{"formula": "LaBi2S4Br", "sg": "C2/m", "xc": "r²SCAN+rVV10", "atomic volume [Å3/atom]": 26.3}
{"formula": "tetragonal LiSr2PdH6", "sg": "P4/mmm", "xc": "isotropic Eliashberg theory in PBEsol", "Tc (isotropic Migdal–Eliashberg) [K]": 1.7}
{"formula": "monoclinic Li2NiMnO4", "sg": "P2/m", "xc": "r²SCAN+U", "net spin moment [μB/atom]": 0.00}
{"formula": "orthorhombic NaGeNSe", "sg": "Pca21", "xc": "r²SCAN+rVV10", "density ρ [g cm⁻³]": 4.38, "formation energy ΔEcp relative to the most competing phases [meV/atom]": 33, "energy of cohesion [eV per atom]": 3.83}
{"formula": "tetragonal ZrAu2Zn", "sg": "P4/mmm", "xc": "a learned potential, harmonic, on a structure that the potential relaxed and DFT didn't", "minimum optical mode frequency at Γ from a machine-learning force field (MLFF, imaginary modes negative) [cm^-1]": 76, "MLIP highest zone-center phonon frequency without the non-analytical correction [cm^-1]": 177, "MLIP-predicted frequency of the softest cell-doubling mode (negative for an unstable mode) [cm^-1]": 41, "imaginary soft-mode frequency from an ML potential (most negative value, 0 if none) [cm^-1]": -8, "upper limit of the phonon spectrum predicted by an ML potential [cm^-1]": 220}
{"formula": "KAgMg2F6", "sg": "P4/mmm", "xc": "r2SCAN", "density ρ [g cm⁻³]": 4.19, "formation energy ΔEcp relative to the most competing phases [meV/atom]": 9, "energy of cohesion [eV per atom]": 4.41}
{"formula": "trigonal CaIn2Te3I2", "sg": "P3m1", "xc": "HSE06", "theoretical electronic band gap [eV]": 1.39}
{"formula": "orthorhombic Ti2NbB4", "sg": "Immm", "xc": "r2SCAN", "theoretical electronic band gap [eV]": 0.00}